Calculated properties

With GGA-PBE, we obtain for Se_P in ZnPt5P in #123 (substituted fraction x = 1/4) a density of states within about 0.4 eV of the Fermi level of 0.383 states/eV per atom.

With r²SCAN, we obtain for Co_Cu in copper gallium telluride in #166 (substituted fraction x = 1/7) a density of states within about 0.4 eV of the Fermi level of 0.464 states/eV per atom.

With GGA-PBE, we obtain for As_Ge in Si2CGe in #156 (substituted fraction x = 1/9) a density of states within about 0.4 eV of the Fermi level of 0.234 states/eV per atom.

Calculations on P_C (site 1 of 3) in Ta3TiC3 in #160 (16.7% P-doped) with GGA-PBE yield a density of states within about 0.4 eV of the Fermi level of 0.386 states/eV per atom.